compound  system  method  remark  result
decomposition of surface-bound C2H5 to CH3* and CH2* on Ru/Si-terminated CsCl-type RuSi (110)  -  optB88-vdW//rev-vdW-DF2  not checked against measurements  reaction energy (each species adsorbed separately) 0.85 eV
reaction Hf(CH3NCH2)(N(CH3)2)* → Hf(N(CH3)2)* + CH3NCH2* on Si-terminated HfSi(210) (axes b < c < a)  -  rev-vdW-DF2  this method puts whole depositions too far uphill  reaction energy (each species adsorbed separately) 1.18 eV
reaction Mo(acac)* → Mo* + acac* on Mo(111)  acac: acetylacetonate  RPBE//rev-vdW-DF2  this method puts whole depositions too far uphill  reaction energy (each species adsorbed separately) -0.11 eV
decomposition of surface-bound CH3NCH to surface-bound CH2NCH and hydrogen adatom on Ir(111)  -  rev-vdW-DF2  not checked against measurements  reaction energy (each species adsorbed separately) 0.19 eV
decomposition of surface-bound AlH2I to surface-bound AlHI and hydrogen adatom on Cu(111)  -  rev-vdW-DF2  this method puts whole depositions too far uphill; an adsorbate has partly split  reaction energy (each species adsorbed separately) -0.08 eV
Si(100)-(2×1):H with one H per dimer atom  reaction PH2(tBu) → PH2* + tBu* (opening one of the surface's Si-Si bonds; PH2(tBu) = (tert-butyl)phosphine), lateral cell area: 1.18 nm²  optB88-vdW//r²SCAN+rVV10  not checked against measurements  reaction energy (from the separated reactants to the adsorbed products, with the surface annealed) -0.33 eV
clean (110) surface of tungsten  reaction MoCl5 → MoCl4* + Cl*, lateral cell area: 1.13 nm²  rev-vdW-DF2//r²SCAN+rVV10  not checked against measurements  reaction energy (from the separated reactants to the adsorbed products) -6.29 eV
the reaction Co(Cp)* → Co(cyclo[CCHCHCHCH])* + H* on Si-terminated CoSi2(111)  -  optB88-vdW//rev-vdW-DF2  this method puts whole depositions too far uphill  reaction energy (each species adsorbed separately) 0.54 eV
the reaction H2* → 2 H* on N/Ti-terminated TiN(100)  -  rev-vdW-DF2  not checked against measurements  reaction energy (each species adsorbed separately) 0.61 eV
Ru(0001) surface reaction step AlH3Cl(s) + RuCl3(s) → RuHCl3(s) + AlH2Cl(s), with (s) denoting an adsorbed surface species  -  RPBE//rev-vdW-DF2  this method puts whole depositions too far uphill  reaction energy (each species adsorbed separately) -0.14 eV
OH-terminated amorphous SiO2 (4.1 OH nm⁻²)  reaction [C4H7O2]* + HfCl4 → Cl* + [C4H7O2]HfCl3 at a full inhibitor layer of butanoic acid (bound by nPrCOOH + OH* → C4H7O2* + H2O; 3.4 per nm²), lateral cell area: 1.45 nm²  optB88-vdW//r²SCAN+rVV10  not checked against measurements; one patch of a glass that a learned potential made; the slab has a lower form  reaction energy (from the separated reactants to the adsorbed products) -1.29 eV
reaction C2H4* → 2 CH2* on Mo/N-terminated β-Mo2N(001)  -  RPBE//rev-vdW-DF2  not checked against measurements  reaction energy (each species adsorbed separately) 0.10 eV
the reaction CHCHC* → CHC* + CH* on Rh(211)  -  rev-vdW-DF2  not checked against measurements  reaction energy (each species adsorbed separately) -0.37 eV
the reaction RhCp(CO)2* → RhCp(CO)* + CO* on Al/Rh-terminated RhAl(110)  -  rev-vdW-DF2  this method puts whole depositions too far uphill  reaction energy (each species adsorbed separately) -0.67 eV
surface reaction RuF5* + H* → RuF4* + HF* on the Al-terminated RuAl(100) surface  -  optB88-vdW//rev-vdW-DF2  this method puts whole depositions too far uphill  reaction energy (each species adsorbed separately) 0.21 eV
dissociation of adsorbed Si2Cl6 into SiCl2SiCl3* and Cl* on Si-terminated t-MoSi2(112) (tetragonal)  -  r²SCAN+rVV10//rev-vdW-DF2  not checked against measurements  reaction energy (each species adsorbed separately) -1.62 eV
hydrogenated amorphous silicon carbonitride (a-SiCN:H, 39 at.% H, Si36N22C28H54 cell)  reaction Si-CH3 + HBr → Si-Br + CH4 of one molecule with one Si-CH3 bond, for a single Si–C bond of 1.87 Å chosen as representative, the attacked Si having 1 H and 3 C nearest neighbours and the leaving C having 3 H and 1 Si, at 105°, 113° and 114° to the bond  r²SCAN on r²SCAN+rVV10 geometries  the same calculation in r2SCAN+rVV10 missed its lab check on reaction energies; the glass is a bond-switching model  reaction energy (from the free gas and the empty glass, with the by-product removed to the gas, negative if favourable) -1.17 eV
the reaction PF3* → PF2* + F* on Si-terminated MnP-type RhSi(011) (axes b < a < c)  -  r²SCAN+rVV10//rev-vdW-DF2  not checked against measurements  reaction energy (each species adsorbed separately) -0.85 eV
decomposition of CH3CHCH3* into CH3CCH3* and H* over Si/Ti-terminated TiSi2(131) in the C54 phase (lattice constants ordered a < b < c)  -  r²SCAN+rVV10//rev-vdW-DF2  not checked against measurements  reaction energy (each species adsorbed separately) 0.25 eV
clean GaN(10-10) with one In atom substituted at the nearest same-type surface site not bonded to the reaction site  reaction NH3(g) → NH2* + H* (dissociative adsorption; NH2 goes to the Ga atom and H to the N atom) at two bonded surface atoms (bare Ga and bare N), 1.32 nm² slab cell  HSE06-D3(BJ)//r²SCAN+rVV10  not checked against measurements  reaction energy (from the separated reactants to the product) -2.60 eV
the reaction Al(N(CH3)2)Cl* → Al(N(CH3)2)* + Cl* on Al/Co-terminated CoAl(110)  -  rev-vdW-DF2  this method puts whole depositions too far uphill  reaction energy (each species adsorbed separately) 0.04 eV
surface reaction cyclo[C(CH)CCHCHCH](ads) → cyclo[C(CH)CCCHCH](ads) + H(ads) on PtSi(011) (Si termination, b < a < c setting)  -  r²SCAN+rVV10//rev-vdW-DF2  not checked against measurements  reaction energy (each species adsorbed separately) 0.50 eV
Ta(CH3)2(NH2)Cl2* decomposition to Ta(CH3)(NH2)Cl2* and CH3* over the N-terminated (10-11) facet of epsilon-TaN  -  RPBE//rev-vdW-DF2  this method puts whole depositions too far uphill  reaction energy (each species adsorbed separately) -0.88 eV
clean Ge-terminated Si(001)-(2×1)  reaction In (adatom) + Ge (top layer) → In (top layer) + Ge (adatom) (an adatom's exchange into the top layer), 2.36 nm² slab cell  r²SCAN+rVV10  not checked against measurements  reaction energy 1.10 eV; reaction energy (to the product, at the best site found) 0.85 eV
clean Si(001)-2×1, with one As atom in the nearest like top site that isn't bonded to the site  reaction PH3(g) → PH2* + H* (dissociative adsorption) at the two atoms of one dimer (bare Si and bare Si), 2.36 nm² cell  rev-vdW-DF2//r²SCAN+rVV10  not checked against measurements  reaction energy (from the separated reactants to the product) -2.20 eV
SiHN(C(CH3)(NCH3))(CH3)* → SiN(C(CH3)(NCH3))(CH3)* + H* on the Ni/Si-terminated NiSi(111) surface  -  r²SCAN+rVV10//rev-vdW-DF2  not checked against measurements; the surface itself rearranges  reaction energy (each species adsorbed separately) -0.86 eV
elementary step CH3N(C)CH2CN(CH2)CH3* + O* → CH3N(C)CH2CN(CH)CH3* + OH* on Ni(111)  -  r²SCAN+rVV10//rev-vdW-DF2  not checked against measurements  reaction energy (each species adsorbed separately) -0.02 eV
reaction Ir(C2H4)(Cp)* → Ir(C2H4)* + (Cp)* on Si-terminated IrSi(011) (axes b < a < c)  -  optB88-vdW//rev-vdW-DF2  this method puts whole depositions too far uphill  reaction energy (each species adsorbed separately) -0.19 eV
the reaction CH3C* → CH2C* + H* on Si-terminated NbSi2(10-12)  -  r²SCAN+rVV10//rev-vdW-DF2  not checked against measurements  reaction energy (each species adsorbed separately) 0.04 eV
cleavage of hydrogen from surface-bound AlH(CH3), with Al(CH3) and H both staying adsorbed, on Al3Ti(110) terminated by aluminum  -  RPBE//rev-vdW-DF2  this method puts whole depositions too far uphill  reaction energy (each species adsorbed separately) 0.10 eV
otherwise uncovered (110) surface of In0.5Ga0.5As  reaction CH3* + H* → CH4(g) (recombinative desorption) at two bonded surface atoms (Ga-CH3 and As-H), 1.46 nm² slab cell  rev-vdW-DF2//r²SCAN+rVV10  not checked against measurements; one random arrangement of the alloy  reaction energy (to the separated products) -0.35 eV; reaction energy (to the adsorbed products, before desorption) -0.49 eV; desorption energy of the gaseous product 0.14 eV
Cu2O(100) with 5.6 bridging OH per 100 Å² (model for the native oxide on copper)  reaction O-H* + HfCp(OMe)3 → O-Hf(OMe)3* + CpH (HfCp(OMe)3 = (cyclopentadienyl)trimethoxohafnium), lateral cell area: 1.43 nm²  optB88-vdW//r²SCAN+rVV10  not checked against measurements  reaction energy (from the separated reactants to the adsorbed products) -1.37 eV; reaction energy (from the separated reactants to the separated products) -0.87 eV; desorption energy of the gaseous product 0.50 eV